First-principles data

Calculations on ZrS2 [Fd-3m] with r2SCAN yield a longitudinal speed of sound in a polycrystal of 4.843 km/s, a transverse speed of sound in a polycrystal of 2.889 km/s and an elastic Debye temperature of 330.8 K.
Calculations on Sc<sub>3</sub>SnO [Pm-3m] with LDA yield a density of states within about 0.4 eV of the Fermi level of 0.895 states/eV per atom.
Calculations on the (001) surface of Zr2TiN2 [C2/m] (11.3 Å film) with PBEsol yield a surface energy of 2.32 J/m2.
Calculations on the (10-10) surface plane of CoPt<sub>2</sub> [P-62m] (12.6 Å thick film) with r2SCAN yield a density of states within about 0.2 eV of the Fermi level of 0.764 states/eV per atom, a spin polarisation near the Fermi level of -60.56 % and a largest spin moment on one atom of 2.317 μB.
With r2SCAN, we obtain for a neutral Ba vacancy (V<sub>Ba</sub>) in Ba<sub>2</sub>Ag<sub>4</sub>SbAs<sub>3</sub> [P-4m2] (30-atom supercell, elemental reference states) a defect formation energy of 4.44 eV.
Calculations on a Cr-for-Ga substitution (Cr<sub>Ga</sub>) in alpha-AgGaO<sub>2</sub> [R-3m] (14.3% Cr-doped) with HSE06 yield a lattice constant a of 3.004 Å, a lattice constant c of 18.55 Å, a mean distance from the doped site to its 6 nearest neighbours of 2.000 Å and a change in volume per atom of 0.062 %.
With HSE06, we obtain for BaHfAsPO<sub>8</sub> [Cm] an energy of mixing from BaHfP2O8 and BaHfAs2O8 in the C2/m structure of 4.766 meV/atom.
With HSE12, we obtain for a Fe-for-W substitution (Fe<sub>W</sub>) (next to 4 V and 4 W) in NbVW<sub>2</sub> [F-43m] (25% Fe-doped) a density of states within about 0.4 eV of the Fermi level of 0.433 states/eV per atom.
Calculations on CdHg<sub>2</sub>Se<sub>3</sub> [Cmc2<sub>1</sub>] with Stillinger-Weber (force field) yield a bulk modulus of 52 GPa.
With PBEsol, we obtain for Br substituting for Te (6-fold site) in Nb3Te4 [P63/m] (1 in 16) a substitution energy of 0.23 eV.
With PBEsol, we obtain for the (100) surface plane of MnAuZn<sub>2</sub> [I-4m2] (4.0 Å thick film) (remark: doubtful) a spin polarisation near the Fermi level of -37.48 %.
In experiments on MgGa2O4 (Fd-3m), the density is 5.298 g/cm³ (spinel, X-ray density) and a = 8.28 Å (spinel, polycrystal). Calculations on spinel MgGa<sub>2</sub>O<sub>4</sub> [Fd-3m] with r2SCAN yield a density of 5.195 g/cm³, a mean distance to the nearest neighbour of 1.977 Å, a lattice constant a of 8.351 Å and a mean distance from Ga to its 6 nearest neighbours of 2.000 Å.
Calculations on InGa<sub>4</sub>P<sub>2</sub>N<sub>2</sub>Sb [Imm2] with PBEsol yield a volume of 18.3 Å³/atom.
Calculations on the (11-20) surface plane of BaMgPdAl [R3m] (11.2 Å thick film) with mBEEF (remark: doubtful: it includes the strain energy of another functional's geometry) yield a surface energy of 0.69 J/m2.
With HSEsol, we obtain for a Ru-for-Co substitution (Ru<sub>Co</sub>) (next to 2 Co and 10 Cu) in Co<sub>2</sub>PtCu<sub>5</sub> [Cmmm] (site fraction 1/8) a density of states within about 0.4 eV of the Fermi level of 0.272 states/eV per atom, a spin polarisation near the Fermi level of -22.29 % and a largest spin moment on one atom of 2.393 μB.
Calculations on the (001) surface plane of Y<sub>4</sub>CoPd [C2/c] (5.1 Å thick film) with PBEsol yield a work function of 2.89 eV.